Computed values

When C17H12BrFN2O2 (P-1) is calculated with r2SCAN+rVV10 shifted to the HSE06 gap, the long-wavelength refractive index is 1.86, the optical permittivity ε_opt is 3.48, the optical constant n at 589 nm is 1.98, the static electronic birefringence is 0.387, the birefringence at a wavelength of 589 nm is 0.569 and the Abbe coefficient is 6.9.

When K2SO4 (Pnma) is calculated with r²SCAN, the shear elastic modulus is 18.6 GPa, the Young's modulus is 47.3 GPa, the Poisson's ratio (μ) is 0.27, the density is 2.69 g/cm3, the bulk modulus under hydrostatic loading is 34.4 GPa and the Ranganathan–Ostoja-Starzewski anisotropy index is 0.12. When it is measured, the shear modulus is 17.4 GPa, the Young's modulus is 44.1 GPa, the Poisson's ratio is 0.27 and the density is 2662 kg/m³, or 2.662 g/cm³ (orthorhombic, 298 K).